First-principles data

r2SCAN predicts that the cadmium gallium oxide CdGa4O7 (C2/c, monoclinic) has a density of 5.26 g/cm³, an energy above competing phases of 15 meV/atom and a cohesive energy of 4.63 eV/atom. revTPSS gives YIrAl intermetallic (Pnma, orthorhombic) a density of 9.05 g/cm³ and a states at Fermi level of 0.58 per eV per atom. r²SCAN+rVV10 gives the magnesium nickel zinc germanide MgNi8Zn11Ge4 (Cm, monoclinic) a density of 7.99 g/cm³, an energy above competing phases of 72 meV/atom, a cohesive energy of 3.34 eV/atom and a states at Fermi level of 0.29 per eV per atom. r²SCANh gives LiMg7Hg7TcSe8S8 (Pm) a density of 5.26 g/cm³ and an energy above competing phases of 129 meV/atom. r2SCAN predicts that TiTa2CN2 (P63/mmc) has a density of 11.90 g/cm³, an energy above competing phases of 46 meV/atom, a cohesive energy of 7.58 eV/atom and a states at Fermi level of 0.16 per eV per atom. r2SCAN gives Na4CaMgPd4 intermetallic (Cmmm, orthorhombic) a density of 4.47 g/cm³, an energy above competing phases of 119 meV/atom, a cohesive energy of 2.73 eV/atom and a states at Fermi level of 0.27 per eV per atom. r²SCAN+rVV10 gives CsSc6In7Te14 (R-3) a density of 5.74 g/cm³, a cohesive energy of 3.75 eV/atom and a states at Fermi level of 0.348 per eV per atom. r²SCAN+rVV10 gives Ca2PbF6 (I4/mmm) a density of 5.12 g/cm³, an energy above competing phases of 22 meV/atom and a cohesive energy of 5.13 eV/atom. r2SCAN predicts that Ni3IrO6 (R3) has a density of 7.94 g/cm³, an energy above competing phases of 36 meV/atom, a cohesive energy of 4.85 eV/atom and a states at Fermi level of 0.21 per eV per atom. r2SCAN predicts that the sodium boride NaB6 (P6/mmm, hexagonal) has a density of 1.79 g/cm³, an energy above competing phases of 188 meV/atom and a states at Fermi level of 0.28 per eV per atom. In experiments on NaB6 (phase not stated), the density is 2.12 g/cm³ (300 K, pycnometric). r2SCAN predicts that Zr3Au4Sn4 (I-42m) has a density of 9.54 g/cm³, an energy above competing phases of -48 meV/atom and a cohesive energy of 4.46 eV/atom. r²SCAN+rVV10 gives the scandium bismuth oxide Sc9Bi5O5 (C2/m, monoclinic) a density of 6.88 g/cm³, an energy above competing phases of 45 meV/atom, a cohesive energy of 5.55 eV/atom and a states at Fermi level of 0.31 per eV per atom. r2SCAN predicts that the nickel aluminum titanium oxide NiAl6TiO12 (R-3, rhombohedral) has a density of 4.30 g/cm³, an energy above competing phases of 40 meV/atom and a cohesive energy of 6.31 eV/atom. r2SCAN predicts that KTi4Mo2N7 (P-3m1) has a density of 5.96 g/cm³, a cohesive energy of 5.91 eV/atom and a states at Fermi level of 0.282 per eV per atom. r2SCAN predicts that the calcium yttrium cobalt oxide Ca16Y31CoO64 (R-3m, rhombohedral) has a density of 4.25 g/cm³, an energy above competing phases of 69 meV/atom and a cohesive energy of 6.65 eV/atom. r2SCAN predicts that the dysprosium copper sulfide Dy4Cu6S9 (P-3m1, trigonal) has a density of 5.97 g/cm³ and an energy above competing phases of 3 meV/atom. r2SCAN predicts that chalcopyrite AgFeSe2 has a density of 5.56 g/cm³, an energy above competing phases of 9 meV/atom and a cohesive energy of 3.47 eV/atom. r²SCAN+rVV10 gives the silver magnesium tin sulfide Ag2MgSnS4 (I-4, tetragonal) a density of 4.29 g/cm³, an energy above competing phases of 28 meV/atom and a cohesive energy of 3.64 eV/atom. r2SCAN gives Zr4Fe6CoAl intermetallic (P-3m1, trigonal) a density of 7.24 g/cm³, an energy above competing phases of 22 meV/atom, a cohesive energy of 5.18 eV/atom and a states at Fermi level of 0.64 per eV per atom. r2SCAN gives UPt7Hg2 (C2/m) a density of 19.35 g/cm³, an energy above competing phases of 39 meV/atom, a cohesive energy of 5.00 eV/atom and a states at Fermi level of 0.43 per eV per atom. r2SCAN gives the lutetium hafnium vanadium oxide Lu3HfV4O12 (P21/m, monoclinic) a density of 8.42 g/cm³, an energy above competing phases of 30 meV/atom, a cohesive energy of 6.83 eV/atom and a states at Fermi level of 0.16 per eV per atom. PBEsol gives LaRuOsSi2 (I-4m2) a density of 9.26 g/cm³, an energy above competing phases of -2 meV/atom and a states at Fermi level of 0.45 per eV per atom. HSEsol gives LaTh3CN3 (Pm-3m, cubic) a density of 10.48 g/cm³ and an energy above competing phases of 20 meV/atom. r2SCAN predicts that Al16As7P9 (P2/m, monoclinic) has a density of 2.96 g/cm³ and a cohesive energy of 4.02 eV/atom. r2SCAN gives Tl2Sc6Sb3Te6 (R-3, rhombohedral) a density of 5.74 g/cm³, an energy above competing phases of 24 meV/atom, a cohesive energy of 4.04 eV/atom and a states at Fermi level of 0.17 per eV per atom. r2SCAN predicts that Cs8Mg32Sb3As21 (P4/mmm, tetragonal) has a density of 3.53 g/cm³, an energy above competing phases of 15 meV/atom and a cohesive energy of 2.80 eV/atom. r²SCAN+rVV10 gives the silver tantalum molybdenum sulfide AgTaMoS4 (Pmma, orthorhombic) a density of 6.18 g/cm³, an energy above competing phases of 20 meV/atom and a cohesive energy of 5.19 eV/atom. PBEsol predicts that the indium telluride In2Te (Immm, orthorhombic) has a density of 5.97 g/cm³ and a states at Fermi level of 0.31 per eV per atom. Measurements on In2Te (phase not stated) find a density of 6.47 g/cm³. r2SCAN predicts that the magnesium hafnium zirconium nitride MgHfZr2N4 (P4/mmm, tetragonal) has a density of 7.93 g/cm³, an energy above competing phases of 3 meV/atom, a cohesive energy of 6.64 eV/atom and a states at Fermi level of 0.15 per eV per atom. r²SCAN+rVV10 gives the gallium aluminum arsenide Ga2Al7As9 (P63cm, hexagonal) a density of 4.08 g/cm³, an energy above competing phases of 4 meV/atom and a cohesive energy of 3.89 eV/atom. r2SCAN predicts that the lanthanum platinum oxide LaPtO (Cmcm, orthorhombic) has a density of 9.74 g/cm³, a cohesive energy of 6.43 eV/atom and a states at Fermi level of 0.12 per eV per atom. r2SCAN gives the palladium copper antimonide PdCu3Sb (P4/nmm, tetragonal) a density of 9.40 g/cm³, an energy above competing phases of 75 meV/atom, a cohesive energy of 3.75 eV/atom and a states at Fermi level of 0.38 per eV per atom.